First-principles data

At the optB88-vdW level, HfTiO4(001) [C2/m] (t_film = 13.0 Å) (remark: doubtful: it includes the strain energy of another functional's geometry) shows an E_surf of 1.4 J m⁻².
According to GGA-PBEsol, tetragonal ZnF2(110) (t_film = 10.2 Å) (remark: doubtful: it includes the strain energy of another functional's geometry) has an E_surf of 0.5 J m⁻².
According to GGA-PBEsol, HfVSi(100) [P4/nmm] (t_film = 3.6 Å) has an E_surf of 2.7 J m⁻².
According to SevenNet-l3i5 (machine-learned potential), ScAlO3(11-20) [R3c] (t_film = 10.1 Å) has an E_surf of 1.4 J m⁻².
At the LDA level, MgSiO3(001) [C2/m] (t_film = 22.2 Å) (remark: doubtful: it includes the strain energy of another functional's geometry) shows an E_surf of 1.9 J m⁻².
At the PBE+D3(BJ) level, LaTeF(100) [P4/nmm] (t_film = 10.6 Å) (remark: doubtful: it includes the strain energy of another functional's geometry) shows an E_surf of 0.8 J m⁻².
At the r²SCAN level, C40 NbSi2(0001) (t_film = 6.6 Å) (remark: doubtful: it includes the strain energy of another functional's geometry) shows an E_surf of 2.4 J m⁻².
At the MACE-MPA-0 (machine-learned potential) level, SnSe2(11-20) [P6_222] (t_film = 10.0 Å) shows an E_surf of 0.2 J m⁻².
At the LDA level, TiMoC(11-20) [P3m1] (t_film = 7.5 Å) (remark: doubtful: it includes the strain energy of another functional's geometry) shows an E_surf of 3.5 J m⁻².
According to LDA, the (001) surface of C54 TiSi2 [Fddd] (6.4 Å film) has an E_surf of 2.3 J m⁻².
In experiments on Mo (bcc, Im-3m), the mean surface energy is 2.2 J/m². At the LDA (VWN) level, bcc Mo(110) (t_film = 13.4 Å) (remark: doubtful: it includes the strain energy of another functional's geometry) shows an E_surf of 3.3 J m⁻².
Experimentally, Ag (Fm-3m) has a mean surface energy of 1.14 J/m² (crystal-vapour). According to GGA-PBE, 4H-Ag(10-10) [P6_3/mmc] (t_film = 9.9 Å) (remark: doubtful: it includes the strain energy of another functional's geometry) has an E_surf of 0.7 J m⁻².
At the SevenNet-l3i5 (machine-learned potential) level, KZn2Ga2(100) [P4/nmm] (t_film = 8.9 Å) shows an E_surf of 0.4 J m⁻².
According to LDA, the (110) surface of CuPN2 [I-42d] (7.7 Å film) has an E_surf of 2.0 J m⁻².
In the lab, SiO2 (amorphous) shows a mean surface energy of 0.26 J/m² (296 K, total surface energy (enthalpy), heat of solution). According to non-SCC DFTB (tight binding), the (110) surface of orthorhombic tridymite (SiO2) [C222_1] (t_film = 4.4 Å) has an E_surf of 0.7 J m⁻².
At the vdW-DF2 level, Sc3C2F(11-20) [P-3m1] (t_film = 8.3 Å) (remark: doubtful: it includes the strain energy of another functional's geometry) shows an E_surf of 2.1 J m⁻².